According to r2SCAN+rVV10, BaZrCl6 (C2/c) has a formation energy per atom of -2.50 eV atom⁻¹.

According to r2SCAN+rVV10, NaNbO(SeO3)2 (Cmc21) has a formation energy per atom of -1.73 eV atom⁻¹.

At the r2SCAN+rVV10 level, Ba4RhO2 (Cmcm) shows a formation energy per atom of -1.61 eV atom⁻¹.

At the r2SCAN+rVV10 level, Sr2SbAs2 (P4/mbm) shows a formation energy per atom of -0.95 eV atom⁻¹.

According to r2SCAN, RbThTcN4 (P21/m) has a formation energy per atom of -0.80 eV atom⁻¹.

According to r2SCAN+rVV10, Tl6IBr3F2 (C2/m) has a formation energy per atom of -1.16 eV atom⁻¹.

At the r2SCAN+rVV10 level, Ag2ZrI8 (C2/m) shows a formation energy per atom of -0.52 eV atom⁻¹.

According to r2SCAN, Nb3In (P4/mmm) has a formation energy per atom of -0.09 eV atom⁻¹.